Relaxed structures from a DFT study of an O vacancy near the interface of orthorhombic HfO2(100) on amorphous SiO2

They can include metastable forms and reference structures, such as a clean host or a free molecule. Learned potentials proposed many of the starting structures, and made any amorphous part.

A reaction's end (H2Hf50O173Si37, charge +2), relaxed in r2SCAN:
262
Lattice="11.2608 0 0 0.0512 11.2991 0 0 0 25.829" pbc="T T T"
O 11.153 10.242 0.03
O 6.7 1.086 0.135
O 2.857 6.023 0.161
O 4.924 7.654 0.197
O 9.263 1.911 0.307
O 0.32 6.764 0.325
O 7.226 8.846 0.263
O 4.84 4.131 0.428
O 2.443 10.92 0.381
Hf 2.411 1.843 0.921
Hf 9.073 4.115 0.933
Hf 1.079 4.953 0.916
Hf 3.534 9.279 1.035
Hf 11.243 8.584 1.166
Hf 6.8 10.693 1.232
Hf 5.881 2.788 1.343
Hf 4.614 5.883 1.251
Hf 10.427 0.614 1.421
Hf 8.191 7.385 1.387
O 4.225 1.59 1.786
O 10.864 3.689 1.838
O 8.751 10.697 1.751
O 6.55 6.176 1.862
O 1.844 8.428 1.888
O 7.679 3.321 2.417
O 2.024 3.396 2.432
O 5.328 10.063 2.4
O 0.948 1.092 2.45
O 9.891 7.905 2.545
O 8.862 5.586 2.569
O 4.158 7.891 2.624
O 6.477 1.016 2.719
O 3.249 5.573 2.656
O 10.999 10.191 2.673
O 0.731 6.106 2.947
O 7.482 8.614 3.007
O 3.022 10.676 3.046
O 9.77 1.612 3.124
O 5.305 3.961 3.05
Hf 4.6 0.512 3.581
Hf 0.267 2.837 3.587
Hf 7.037 5.087 3.613
Hf 2.42 7.299 3.578
Hf 9.235 9.662 3.687
Hf 5.628 8.569 3.935
Hf 7.923 1.811 3.998
Hf 3.426 4.051 3.981
Hf 10.271 6.28 3.985
Hf 1.263 10.838 3.962
O 3.485 1.948 4.474
O 10.308 4.219 4.523
O 5.802 6.496 4.464
O 1.252 8.743 4.508
O 8.064 11.05 4.538
O 0.511 1.286 5.026
O 9.534 8.078 5.045
O 5.046 10.322 5.032
O 7.28 3.557 5.052
O 2.738 5.797 5.092
O 1.672 3.528 5.211
O 8.431 5.812 5.195
O 3.916 8.055 5.225
O 6.149 1.298 5.311
O 10.667 10.34 5.255
O 4.659 4.239 5.715
O 0.161 6.504 5.726
O 6.908 8.786 5.702
O 2.441 11.033 5.745
O 9.125 2.02 5.769
Hf 2.313 1.79 6.246
Hf 4.586 6.313 6.197
Hf 0.075 8.593 6.228
Hf 9.068 4.08 6.257
Hf 6.826 10.854 6.254
Hf 10.327 0.636 6.573
Hf 5.844 2.871 6.637
Hf 1.346 5.093 6.596
Hf 8.093 7.397 6.56
Hf 3.644 9.636 6.587
O 6.407 6.19 7.097
O 4.112 1.742 7.218
O 10.889 3.957 7.174
O 1.911 8.502 7.152
O 8.648 10.788 7.167
O 0.834 1.139 7.593
O 3.155 5.612 7.63
O 9.862 7.935 7.638
O 7.613 3.434 7.706
O 5.397 10.204 7.679
O 8.761 5.664 7.827
O 4.302 7.923 7.804
O 11.025 10.151 7.816
O 6.514 1.144 7.946
O 1.981 3.378 7.922
O 0.767 6.254 8.323
O 7.5 8.527 8.349
O 9.754 1.741 8.439
O 5.249 3.942 8.429
O 3.072 10.773 8.382
Hf 2.565 7.276 8.727
Hf 9.182 9.704 8.83
Hf 4.737 0.631 8.94
Hf 0.182 2.904 8.924
Hf 6.917 5.216 8.876
Hf 1.212 10.888 9.078
Hf 10.175 6.401 9.163
Hf 7.904 1.937 9.301
Hf 3.429 3.982 9.328
Hf 5.678 8.692 9.275
O 5.65 6.611 9.665
O 1.375 8.751 9.74
O 10.331 4.378 9.867
O 3.53 1.929 10.013
O 8.264 11.217 9.958
O 0.624 1.246 10.11
O 2.728 5.782 10.197
O 9.602 8.152 10.239
H 2.177 8.862 10.309
O 10.7 10.33 10.32
O 5.08 10.434 10.325
O 7.279 3.715 10.375
O 8.383 5.97 10.376
O 3.779 8.204 10.521
O 6.174 1.45 10.571
O 1.612 3.501 10.614
O 6.974 8.937 10.942
O 4.64 4.312 11.042
O 0.106 6.637 11.015
O 9.097 2.208 11.141
O 2.212 10.793 11.084
Hf 4.426 6.399 11.396
Hf 2.165 1.534 11.51
Hf 8.989 4.27 11.491
Hf 11.281 8.706 11.459
Hf 9.951 0.435 11.626
Hf 6.768 10.946 11.632
Hf 1.198 5.213 11.798
Hf 8.174 7.533 11.828
Hf 5.901 3.043 12.04
O 6.336 6.358 12.124
H 1.845 8.408 12.17
Hf 3.517 9.668 12.31
O 10.8 3.955 12.5
O 0.269 1.443 12.599
O 8.486 11.027 12.578
O 2.948 5.862 12.754
O 3.514 0.728 12.88
O 9.844 8.163 12.869
O 10.979 10.257 12.902
O 8.74 5.79 12.964
O 6.131 1.266 13.067
O 4.586 7.77 13.099
O 1.886 3.196 13.23
O 7.428 3.799 13.183
O 5.322 10.317 13.152
Si 0.256 2.834 13.407
O 4.476 3.266 13.493
Si 6.055 7.217 13.548
O 7.27 8.232 13.535
O 0.779 5.816 13.73
Si 4.883 0.505 13.781
Si 10.301 9.254 14.022
Si 7.769 5.14 14.129
O 2.679 9.744 14.073
Si 2.259 6.064 14.284
Si 3.145 3.419 14.355
O 6.41 5.977 14.574
O 0.332 8.623 14.74
O 10.977 2.654 14.863
O 2.904 4.823 15.093
Si 1.885 8.846 15.148
O 9.197 9.611 15.128
O 2.555 7.37 15.154
O 4.807 0.69 15.388
O 2.834 2.264 15.441
O 8.651 4.973 15.456
O 0.374 0.265 15.954
Si 11.002 1.728 16.196
Si 4.095 1.819 16.362
O 9.488 7.337 16.381
O 4.988 3.184 16.489
O 9.45 1.52 16.586
Si 9.198 8.921 16.625
O 1.83 9.49 16.634
Si 9.38 5.755 16.695
O 10.771 4.982 16.999
Si 0.606 10.434 17.131
O 7.441 3.09 17.216
O 0.532 2.595 17.304
O 7.781 9.136 17.415
O 10.471 9.614 17.372
Si 5.997 3.616 17.692
Si 8.611 2.169 17.809
O 3.682 1.369 17.859
Si 11.022 3.79 18.091
O 6.072 5.188 18.094
O 8.611 5.582 18.084
O 0.981 11.233 18.482
O 9.653 3.094 18.649
O 7.928 0.984 18.652
Si 7.057 8.909 18.887
O 5.535 2.787 18.994
Si 7.311 5.813 18.981
O 5.44 9.058 19.149
Si 4.256 1.859 19.323
O 0.643 4.309 19.308
O 7.294 7.379 19.296
O 1.225 6.893 19.657
O 9.99 0.016 19.887
Si 8.403 0.11 19.925
O 7.779 9.947 19.893
Si 0.319 10.931 19.932
O 4.76 0.569 20.126
O 0.473 9.351 20.114
O 3.274 2.663 20.349
Si 1.132 5.424 20.338
O 3.039 8.73 20.346
O 7.448 5.04 20.385
Si 1.512 8.22 20.549
Si 4.646 8.778 20.561
O 2.605 5.103 20.887
O 0.953 0.471 21.112
O 5.059 4.367 21.157
O 8.013 0.904 21.251
O 5.144 7.421 21.301
Si 3.55 3.913 21.384
O 0.157 5.496 21.636
Si 4.69 0.178 21.701
Si 6.559 4.612 21.662
O 5.019 9.899 21.676
O 1.097 7.899 22.089
O 3.255 0.472 22.322
O 7.187 3.257 22.252
Si 7.241 1.663 22.41
Si 1.682 0.678 22.521
O 5.765 1.025 22.558
O 6.472 5.769 22.799
Si 0.439 6.59 22.8
Si 5.436 7.016 22.843
O 3.374 3.681 22.989
O 1.384 2.148 23.135
O 4.059 6.689 23.619
O 1.242 10.891 23.637
O 10.339 6.761 23.652
O 6.154 8.216 23.7
O 8.109 1.414 23.763
O 1.581 6.166 23.854
Si 2.519 2.855 24.09
Si 2.792 6.94 24.62
O 3.322 1.746 24.936
O 2.616 8.47 25.135
Si 7.903 1.928 25.247
Si 10.131 6.435 25.234
Si 5.863 8.683 25.197
Si 1.143 11.076 25.218
O 1.879 3.578 25.464
O 10.626 4.777 25.488
O 7.406 3.426 25.614
O 5.189 10.106 25.598
O 0.587 1.243 25.754
O 8.589 5.89 25.796
O 9.632 7.986 25.826

A reaction's end (H2Hf50O173Si37, charge +2), relaxed in r2SCAN:
262
Lattice="11.2608 0 0 0.0512 11.2991 0 0 0 25.829" pbc="T T T"
O 11.144 10.241 0.019
O 6.687 1.089 0.131
O 2.849 6.022 0.167
O 4.913 7.652 0.213
O 9.25 1.917 0.315
O 0.309 6.764 0.329
O 7.214 8.847 0.271
O 4.826 4.134 0.431
O 2.43 10.92 0.384
Hf 2.399 1.844 0.923
Hf 9.058 4.121 0.937
Hf 1.066 4.949 0.905
Hf 3.523 9.283 1.049
Hf 11.231 8.588 1.164
Hf 6.784 10.697 1.233
Hf 5.869 2.79 1.345
Hf 4.6 5.879 1.266
Hf 10.416 0.615 1.418
Hf 8.18 7.387 1.392
O 8.738 10.699 1.748
O 4.21 1.592 1.788
O 10.851 3.698 1.838
O 6.535 6.18 1.87
O 1.83 8.428 1.89
O 7.662 3.327 2.419
O 2.011 3.402 2.428
O 5.316 10.065 2.407
O 0.935 1.097 2.45
O 9.88 7.91 2.544
O 8.846 5.591 2.574
O 4.137 7.898 2.646
O 6.462 1.023 2.712
O 3.232 5.579 2.671
O 10.989 10.194 2.667
O 0.716 6.111 2.956
O 7.466 8.608 3.015
O 3.007 10.679 3.045
O 9.758 1.615 3.121
O 5.285 3.968 3.054
Hf 4.586 0.518 3.584
Hf 0.256 2.843 3.586
Hf 7.013 5.097 3.623
Hf 2.395 7.3 3.587
Hf 9.218 9.668 3.684
Hf 7.91 1.815 3.992
Hf 3.406 4.057 3.994
Hf 10.255 6.284 3.989
Hf 5.612 8.563 3.951
Hf 1.25 10.84 3.964
O 3.463 1.953 4.475
O 10.288 4.218 4.521
O 5.782 6.498 4.485
O 1.237 8.747 4.516
O 8.033 11.053 4.523
O 0.497 1.29 5.029
O 9.51 8.08 5.04
O 5.021 10.325 5.04
O 7.259 3.559 5.054
O 2.716 5.809 5.111
O 1.652 3.538 5.216
O 8.412 5.809 5.2
O 10.645 10.345 5.241
O 6.117 1.307 5.291
O 3.907 8.057 5.267
O 4.626 4.248 5.731
O 0.14 6.507 5.738
O 6.888 8.796 5.707
O 9.106 2.017 5.767
O 2.423 11.035 5.751
Hf 4.534 6.318 6.246
Hf 0.049 8.601 6.231
Hf 6.792 10.867 6.239
Hf 2.289 1.794 6.253
Hf 9.06 4.072 6.253
Hf 8.062 7.393 6.549
Hf 10.327 0.634 6.57
Hf 5.825 2.877 6.629
Hf 1.34 5.111 6.622
Hf 3.622 9.641 6.61
O 6.372 6.208 7.117
O 8.619 10.795 7.134
O 4.094 1.736 7.217
O 10.875 3.951 7.184
O 1.875 8.538 7.172
O 0.824 1.133 7.608
O 9.823 7.935 7.629
O 7.594 3.435 7.704
O 3.12 5.646 7.677
O 5.39 10.212 7.7
O 8.733 5.657 7.819
O 10.988 10.161 7.791
O 6.485 1.162 7.918
O 1.972 3.377 7.917
O 4.232 7.958 7.89
O 0.74 6.249 8.342
O 9.734 1.72 8.437
O 5.23 3.953 8.426
O 7.459 8.516 8.351
O 3.064 10.777 8.397
Hf 2.46 7.388 8.846
Hf 9.129 9.721 8.781
Hf 4.72 0.646 8.932
Hf 0.178 2.867 8.918
Hf 6.898 5.213 8.876
Hf 10.146 6.379 9.138
Hf 1.211 10.794 9.107
Hf 7.882 1.928 9.277
Hf 3.403 4.029 9.31
Hf 5.663 8.683 9.286
O 5.65 6.615 9.694
O 1.218 8.735 9.75
O 10.314 4.353 9.853
O 8.116 11.183 9.874
O 3.51 1.94 9.994
O 0.606 1.204 10.138
O 2.704 5.804 10.226
O 9.518 8.147 10.211
O 10.577 10.378 10.27
O 7.269 3.704 10.374
O 8.37 5.949 10.375
O 5.024 10.44 10.38
O 6.142 1.46 10.556
O 1.592 3.492 10.598
O 3.769 8.193 10.626
O 4.617 4.301 11.041
O 0.059 6.604 11.013
O 6.925 8.924 10.985
O 9.087 2.176 11.121
O 2.222 10.792 11.092
Hf 11.16 8.699 11.289
Hf 4.44 6.377 11.428
Hf 2.181 1.527 11.492
Hf 8.988 4.25 11.478
Hf 10.032 0.471 11.646
Hf 6.823 10.964 11.602
Hf 1.174 5.184 11.788
Hf 8.139 7.502 11.839
Hf 5.912 3.045 12.022
H 1.766 7.892 12.053
Hf 3.692 9.73 12.135
O 6.348 6.284 12.156
O 10.803 3.912 12.486
O 8.54 11.016 12.533
H 1.67 8.373 12.638
O 0.309 1.425 12.664
O 2.906 5.885 12.749
O 3.578 0.735 12.841
O 9.821 8.136 12.835
O 11.025 10.197 12.826
O 8.762 5.757 12.957
O 6.189 1.27 13.055
O 4.622 7.711 13.139
O 5.375 10.322 13.15
O 1.912 3.202 13.218
O 7.463 3.759 13.177
Si 0.285 2.841 13.431
O 4.508 3.264 13.497
Si 6.073 7.144 13.59
O 7.282 8.166 13.572
Si 4.934 0.519 13.764
O 0.764 5.758 13.751
O 2.636 9.597 13.826
Si 10.325 9.216 13.961
Si 7.813 5.091 14.13
Si 3.171 3.409 14.347
Si 2.244 6.031 14.295
O 6.449 5.904 14.607
O 0.354 8.586 14.689
O 11.01 2.701 14.891
O 2.93 4.809 15.091
O 2.553 7.347 15.149
Si 1.915 8.834 15.056
O 9.247 9.6 15.09
O 4.835 0.692 15.371
O 2.853 2.249 15.425
O 8.718 4.937 15.445
O 0.39 0.297 15.931
Si 11.018 1.751 16.209
Si 4.115 1.815 16.351
O 9.523 7.324 16.354
O 5 3.184 16.479
O 1.91 9.562 16.499
O 9.466 1.536 16.594
Si 9.254 8.913 16.59
Si 9.417 5.745 16.683
O 10.81 4.989 17.02
Si 0.666 10.443 17.073
O 7.451 3.095 17.214
O 0.55 2.591 17.334
O 10.553 9.588 17.315
O 7.848 9.142 17.404
Si 6.006 3.621 17.685
O 3.697 1.366 17.845
Si 8.624 2.184 17.817
Si 11.043 3.794 18.113
O 6.083 5.193 18.087
O 8.622 5.578 18.058
O 1.057 11.194 18.447
O 7.943 1.004 18.669
O 9.663 3.111 18.658
Si 7.108 8.915 18.872
O 5.54 2.789 18.984
Si 7.33 5.816 18.965
O 5.488 9.059 19.144
Si 4.264 1.857 19.313
O 0.666 4.303 19.331
O 7.334 7.382 19.278
O 1.265 6.887 19.661
O 10.043 0.028 19.813
Si 8.456 0.114 19.917
O 7.833 9.95 19.88
Si 0.369 10.92 19.895
O 4.761 0.559 20.107
O 0.502 9.341 20.1
O 3.286 2.657 20.345
O 3.074 8.732 20.341
O 7.46 5.05 20.372
Si 1.157 5.424 20.353
Si 1.546 8.219 20.549
Si 4.685 8.776 20.554
O 2.627 5.097 20.906
O 0.994 0.454 21.087
O 5.082 4.344 21.159
O 8.094 0.882 21.268
O 5.167 7.417 21.302
Si 3.57 3.901 21.389
O 0.17 5.508 21.64
Si 4.715 0.175 21.685
Si 6.582 4.607 21.653
O 5.06 9.899 21.665
O 1.121 7.905 22.088
O 7.236 3.253 22.22
O 3.283 0.458 22.325
Si 7.284 1.66 22.393
Si 1.706 0.667 22.507
O 5.8 1.035 22.515
O 6.482 5.758 22.797
Si 0.448 6.602 22.804
Si 5.445 7.006 22.848
O 3.395 3.668 22.994
O 1.402 2.14 23.114
O 4.064 6.681 23.621
O 1.251 10.892 23.63
O 10.345 6.774 23.652
O 6.153 8.204 23.713
O 8.116 1.418 23.769
O 1.585 6.17 23.86
Si 2.523 2.848 24.086
Si 2.798 6.94 24.626
O 3.317 1.74 24.941
O 2.619 8.469 25.138
Si 7.893 1.932 25.25
Si 10.121 6.439 25.233
Si 5.851 8.677 25.207
Si 1.136 11.076 25.211
O 1.87 3.576 25.452
O 10.612 4.779 25.483
O 7.393 3.43 25.615
O 5.177 10.103 25.602
O 0.578 1.243 25.748
O 8.579 5.894 25.797
O 9.621 7.988 25.826

A reaction's end (H2Hf50O173Si37, charge +2), relaxed in HSE06:
262
Lattice="11.2608 0 0 0.0512 11.2991 0 0 0 25.829" pbc="T T T"
O 9.636 7.971 0.006
O 11.159 10.228 0.039
O 6.709 1.079 0.151
O 2.862 6.014 0.15
O 4.929 7.651 0.21
O 9.266 1.907 0.3
O 0.328 6.76 0.32
O 7.23 8.843 0.27
O 4.855 4.136 0.436
O 2.443 10.917 0.386
Hf 2.405 1.833 0.929
Hf 9.074 4.11 0.94
Hf 1.081 4.952 0.925
Hf 3.538 9.278 1.052
Hf 11.244 8.57 1.175
Hf 6.798 10.684 1.249
Hf 4.611 5.879 1.261
Hf 10.423 0.605 1.423
Hf 5.881 2.786 1.352
Hf 8.189 7.375 1.393
O 4.22 1.599 1.797
O 10.864 3.702 1.847
O 8.749 10.701 1.762
O 6.543 6.181 1.878
O 1.846 8.43 1.894
O 7.672 3.323 2.424
O 2.017 3.389 2.437
O 5.321 10.061 2.415
O 0.938 1.09 2.451
O 9.883 7.904 2.548
O 8.851 5.588 2.576
O 4.151 7.887 2.638
O 6.468 1.016 2.726
O 3.229 5.569 2.653
O 10.993 10.187 2.671
O 0.725 6.12 2.945
O 7.477 8.623 3.003
O 3.018 10.685 3.044
O 9.768 1.618 3.117
O 5.298 3.973 3.052
Hf 4.592 0.51 3.588
Hf 0.262 2.832 3.59
Hf 7.025 5.089 3.624
Hf 2.411 7.294 3.584
Hf 9.229 9.659 3.687
Hf 7.921 1.808 4.002
Hf 3.421 4.05 3.989
Hf 10.265 6.276 3.99
Hf 5.626 8.557 3.95
Hf 1.259 10.832 3.964
O 3.493 1.955 4.487
O 10.311 4.222 4.527
O 5.803 6.5 4.484
O 1.251 8.746 4.508
O 8.067 11.054 4.544
O 0.516 1.281 5.024
O 9.532 8.073 5.042
O 5.046 10.32 5.044
O 7.28 3.555 5.056
O 2.742 5.798 5.098
O 1.672 3.529 5.213
O 8.434 5.805 5.198
O 3.925 8.053 5.247
O 10.665 10.338 5.247
O 6.154 1.296 5.314
O 4.652 4.244 5.723
O 0.168 6.51 5.723
O 6.915 8.795 5.699
O 2.447 11.037 5.737
O 9.13 2.023 5.761
Hf 2.299 1.784 6.249
Hf 4.558 6.311 6.235
Hf 0.068 8.593 6.226
Hf 9.075 4.071 6.255
Hf 6.825 10.852 6.252
Hf 10.326 0.627 6.575
Hf 5.84 2.87 6.635
Hf 1.353 5.104 6.611
Hf 8.089 7.391 6.555
Hf 3.64 9.635 6.596
O 6.401 6.207 7.106
O 1.901 8.537 7.141
O 4.107 1.742 7.231
O 10.892 3.959 7.179
O 8.633 10.803 7.178
O 0.824 1.135 7.59
O 9.853 7.939 7.631
O 7.61 3.433 7.704
O 3.134 5.637 7.657
O 5.407 10.206 7.706
O 8.761 5.666 7.819
O 4.256 7.945 7.845
O 10.993 10.168 7.799
O 6.494 1.158 7.95
O 1.981 3.374 7.915
O 0.761 6.248 8.324
O 7.502 8.519 8.34
O 9.745 1.744 8.435
O 5.249 3.958 8.414
O 3.076 10.783 8.377
Hf 2.473 7.382 8.813
Hf 9.182 9.702 8.829
Hf 4.718 0.637 8.93
Hf 0.178 2.881 8.912
Hf 6.932 5.203 8.86
Hf 1.214 10.804 9.09
Hf 10.179 6.406 9.154
Hf 5.688 8.664 9.249
Hf 7.9 1.922 9.3
Hf 3.422 4.019 9.288
O 5.683 6.604 9.659
O 1.248 8.749 9.687
O 10.337 4.374 9.867
O 3.542 1.946 10.009
O 8.235 11.212 9.962
O 0.638 1.223 10.1
O 2.736 5.795 10.202
O 9.6 8.151 10.227
O 10.662 10.356 10.324
O 7.283 3.701 10.375
O 8.395 5.961 10.368
O 4.981 10.407 10.387
O 3.83 8.158 10.508
O 6.17 1.425 10.575
O 1.615 3.509 10.6
O 6.965 8.957 10.924
O 4.652 4.301 11.021
O 0.123 6.637 11.001
O 9.108 2.209 11.137
O 2.222 10.809 11.084
Hf 4.462 6.359 11.381
Hf 0.107 8.708 11.372
Hf 2.158 1.573 11.474
Hf 8.998 4.269 11.479
Hf 9.965 0.443 11.644
Hf 6.781 10.944 11.639
Hf 1.216 5.221 11.785
Hf 8.196 7.542 11.798
Hf 5.903 3.044 12.035
Hf 3.599 9.607 11.983
O 6.363 6.364 12.114
H 1.927 8.443 12.211
O 10.81 3.981 12.505
O 0.285 1.473 12.602
O 8.482 11.058 12.591
O 2.976 5.855 12.74
O 9.865 8.174 12.816
O 8.748 5.805 12.95
O 11.009 10.267 12.899
O 3.423 0.828 12.951
O 6.086 1.263 13.065
O 4.599 7.773 13.06
O 5.217 10.34 13.088
O 1.888 3.253 13.234
O 7.426 3.819 13.176
Si 0.269 2.865 13.405
O 4.493 3.325 13.493
Si 6.071 7.245 13.517
O 7.271 8.272 13.491
O 0.808 5.87 13.713
Si 4.818 0.517 13.751
Si 10.291 9.247 13.969
Si 7.772 5.166 14.109
O 2.615 9.86 14.123
Si 2.291 6.093 14.247
H 2.333 10.782 14.204
Si 3.161 3.467 14.347
O 6.428 6.022 14.559
O 0.309 8.616 14.736
O 10.985 2.663 14.855
O 2.921 4.873 15.092
O 2.608 7.442 15.069
O 9.195 9.593 15.091
Si 1.826 8.831 15.187
O 4.755 0.672 15.368
O 2.845 2.316 15.437
O 8.644 4.998 15.445
O 0.415 0.288 15.947
Si 11.023 1.75 16.19
Si 4.098 1.829 16.347
O 9.483 7.347 16.398
O 5.024 3.163 16.473
O 9.481 1.514 16.59
Si 9.175 8.929 16.595
Si 9.371 5.763 16.691
O 1.787 9.489 16.654
O 10.765 4.996 16.994
Si 0.567 10.46 17.141
O 7.461 3.064 17.226
O 0.547 2.625 17.288
O 10.433 9.651 17.344
O 7.759 9.148 17.384
Si 6.016 3.592 17.687
O 3.674 1.383 17.84
Si 8.64 2.157 17.814
Si 11.029 3.808 18.084
O 6.079 5.163 18.083
O 8.608 5.568 18.079
O 0.924 11.274 18.479
O 9.675 3.093 18.643
O 7.981 0.967 18.66
Si 7.046 8.908 18.859
O 5.535 2.768 18.982
Si 7.306 5.806 18.968
O 5.434 9.053 19.143
O 7.283 7.376 19.246
Si 4.246 1.859 19.31
O 0.645 4.323 19.303
O 1.253 6.884 19.654
Si 8.406 0.088 19.943
O 7.773 9.933 19.87
Si 0.32 10.921 19.947
O 0.52 9.343 20.048
O 10.037 11.263 19.967
O 4.723 0.56 20.11
O 3.276 2.666 20.338
Si 1.142 5.423 20.342
O 7.433 5.06 20.383
O 3.057 8.71 20.366
Si 1.527 8.212 20.542
Si 4.662 8.779 20.567
O 2.611 5.09 20.886
O 0.967 0.445 21.123
O 5.062 4.347 21.177
O 7.989 0.884 21.256
O 5.171 7.433 21.313
Si 3.55 3.901 21.389
O 0.167 5.505 21.635
Si 4.681 0.184 21.689
Si 6.562 4.615 21.665
O 5.035 9.912 21.665
O 1.058 7.92 22.067
O 7.21 3.261 22.233
O 3.253 0.458 22.33
Si 7.233 1.669 22.406
Si 1.683 0.661 22.536
O 5.746 1.057 22.529
O 6.475 5.768 22.802
Si 0.435 6.605 22.797
Si 5.449 7.021 22.855
O 3.351 3.663 22.986
O 1.374 2.128 23.143
O 4.072 6.699 23.624
O 1.244 10.876 23.649
O 10.34 6.751 23.657
O 6.162 8.217 23.715
O 8.083 1.413 23.765
O 1.594 6.206 23.836
Si 2.505 2.843 24.097
Si 2.805 6.948 24.626
O 3.311 1.741 24.941
O 2.635 8.471 25.147
Si 10.135 6.426 25.241
Si 5.867 8.678 25.212
Si 1.144 11.064 25.228
Si 7.901 1.922 25.253
O 1.87 3.568 25.468
O 10.627 4.778 25.5
O 7.407 3.417 25.625
O 5.196 10.098 25.617
O 0.585 1.228 25.759
O 8.595 5.883 25.805
